Computed values

Q: What does AMSET without the carriers' screening of phonons (r2SCAN's bands fitted to HSE06's, with spin-orbit coupling) give for Ba₃LaBi₃ [R3c] (temperature: 900, bands: hse06, carriers: holes, doping: 19)?
A: The μh (AMSET, 900 K) is 43 cm²/(V s), the second-best-axis μp at 900 K computed with AMSET is 42 cm²/(V s), the POP share of the total hole scattering rate at 900 K (pure crystal) is 98 %, the inverse hole lifetime due to polar phonons in the impurity-free crystal at 900 K is 156.9 per ps, the hole mobility at p = 10¹⁹ cm⁻³ and 900 K (AMSET) is 40 cm²/(V s) and the p-type conductivity at p = 10¹⁹ cm⁻³ and 900 K (AMSET) is 84 S/cm.

Q: What does AMSET without the carriers' screening of phonons (r2SCAN's bands fitted to HSE06's, without spin-orbit coupling) give for Os₂HfSi [Fm3̄m] (temperature: 900, bands: hse06, carriers: holes, doping: 19)?
A: The μh (AMSET, 900 K) is 73 cm²/(V s), the second-best-axis μp at 900 K computed with AMSET is 73 cm²/(V s), the POP share of the total hole scattering rate at 900 K (pure crystal) is 88 %, the inverse hole lifetime due to polar phonons in the impurity-free crystal at 900 K is 80.3 per ps, the hole mobility at p = 10¹⁹ cm⁻³ and 900 K (AMSET) is 70 cm²/(V s) and the p-type conductivity at p = 10¹⁹ cm⁻³ and 900 K (AMSET) is 112 S/cm.